DFT results

According to r2SCAN+rVV10, Ta2VO6 (100) (space group No. 136) (9.5 Å thick film) (remark: not the ground state) has a maximum atom-resolved spin moment of 2.223 μ_B. At the BEEF-vdW level, Ca2PdAu (110) (space group No. 225) (7.5 Å thick film) shows a WF of 3.20 eV. According to rev-vdW-DF2, Cd(Hg) (4-fold site) in HgS (space group No. 31) (substituted fraction x = 1/12) has a calculated largest gap near EF of 0.508 eV and a calculated energy gap between occupied and unoccupied states of 0.508 eV. In experiments on undoped HgS (α (cinnabar), P3121), the band gap is 2.03 eV (298 K, direct). At the PBEsol level, the (10-10) surface of Zr3Au3Cu2 (space group P-62m) (5.9 Å film) shows an E_surf of 2.18 J m⁻². At the PET-OMAD-S (machine-learned potential) level, In7P2As2Sb3 (space group R3m) shows a polycrystalline shear modulus in the Voigt-Reuss-Hill approximation of 22.22 GPa, a modulus of elasticity (Hill average) of 57.77 GPa, an elastic constant C11 of 81.14 GPa, an elastic constant C12 of 31.45 GPa, an elastic constant C13 of 29.54 GPa and an elastic constant C33 of 90.91 GPa. According to optB88-vdW, BaSrPt2Ga2 (11-20) (space group No. 164) (8.7 Å thick film) has a WF of 3.38 eV. At the PBEsol level, Ir2BiO6 (11-20) (space group No. 162) (7.9 Å thick film) (remark: not the ground state; doubtful) shows an E_surf of 1.34 J m⁻². According to PBEsol, TiRhCuSn (110) (space group No. 216) (4.4 Å thick film) has an E_surf of 1.55 J m⁻². According to MS1, CsLiPbSe2 (space group C2/m) (remark: doubtful: it includes the strain energy of another functional's geometry) has an E_form of -0.99 eV atom⁻¹. At the r²SCAN level, ZrSe (space group No. 194) shows a bulk modulus K of 124 GPa. At the r2SCAN+D3(BJ) level, P(O) in KO2Cl (space group No. 63) (6.25% P-doped) shows a net spin magnetic moment per cell of 1 μ_B and a maximum atom-resolved spin moment of 0.303 μ_B. According to PET-MAD-S 1.6 (machine-learned potential), W substituting for Ti in TiAl2 (space group I41/amd) (1 in 8) has a substitution energy of 1.11 eV. According to HSE06, Cd substituting for In in Ti5In3 (space group P63/mcm) (1 in 12) (remark: doubtful: it includes the strain energy of another functional's geometry) has a substitution energy of 1.05 eV. At the PBEsol level, YSc2N3 (space group No. 59) shows an E_form of -1.94 eV atom⁻¹. According to PBEsol, a (110) film of Sr2MgZn (about 8 Å thick, with Ga for the outermost Mg) (remark: doubtful) has a density of states within about 0.2 eV of the Fermi energy of 1.035 states/eV per atom. According to HISS, Ga5As3Se3 (space group No. 25) has an atomic volume of 23.7 Å³ per atom. At the GFN1-xTB (tight binding) level, TiS (space group No. 187) shows a density of states within about 0.4 eV of the Fermi energy of 2.779 states/eV per atom. At the r²SCAN level, Rb2SnZn2Te4 (010) (space group No. 12) (6.7 Å thick film) shows a VBM depth below vacuum of 3.26 eV. According to MS0, CaNi5Al7 (space group No. 44) has a density of states within about 0.4 eV of the Fermi energy of 0.435 states/eV per atom. According to BLYP, IrAsTe (001) (space group No. 198) (12.3 Å thick film) has a CBM depth below vacuum of 4.15 eV. According to PBEsol+DMFT, Y2Cr2CSi2 (100) (space group No. 12) (8.5 Å thick film) has a maximum dynamically screened moment of a d shell in the paramagnetic state of 4.115 μ_B and a max. d-shell μ_inst of 4.236 μ_B. According to BEEF-vdW, As(S) in HgIn4P4S (space group No. 160) (substituted fraction x = 1/4) (remark: doubtful: it includes the strain energy of another functional's geometry) has a substitution energy of 1.60 eV. At the r²SCAN level, Sr(La) (site 2 of 3) in La7Rh3 (space group No. 186) (substituted fraction x = 1/28) shows a lattice parameter along the a axis of 10.13 Å, a cell parameter along the c axis of 6.630 Å, an average bond length at the dopant site (2 nearest neighbors) of 3.127 Å and a relative change in volume per atom of 0.866 %. At the r²SCAN level, H substituting for O (next to 1 Cu) in Ca2CuO3 (space group Immm) (3.7% H) shows a density of states within about 0.4 eV of the Fermi energy of 0.144 states/eV per atom.